{"compound": "RhPdNb₆", "space_group": "Pm3̄", "method": "TPSS", "remark": "doubtful: it includes the strain energy of another functional's geometry", "E_mix (ref. Nb₃Rh and Nb₃Pd, both Pm3̄n) [meV atom⁻¹]": -0.029}